monoclinic Cu2CdGeTe3Se (space group Cm, No. 8) was studied in r2SCAN+rVV10, where its volume per atom equals 26.8 Å³/atom.
Within r2SCAN + spin-orbit coupling, Be2SnGeAs4 (space group I-4) (remark: The undoped crystal's own electrons and holes change the coefficient by 10 μV/K or more up to 10¹⁸ per cm³ at 900 K, and the second set's often at heavier doping and lower temperature too. Those values hang on the gap, and on giving electrons and holes the same relaxation time. r2SCAN usually makes a gap too narrow. HSE06 gives these bands a gap of 1.19 eV) is found to have an undoped electrical conductivity over relaxation time along the a axis at 600 K of 0.0016 ×10¹⁸ per Ω m s, an undoped electrical conductivity over relaxation time along the a axis at 900 K of 0.050 ×10¹⁸ per Ω m s, an intrinsic c-axis conductivity per unit relaxation time (σc/τ) at T = 600 K of 0.00091 ×10¹⁸ per Ω m s and an intrinsic c-axis conductivity per unit relaxation time (σc/τ) at T = 900 K of 0.030 ×10¹⁸ per Ω m s.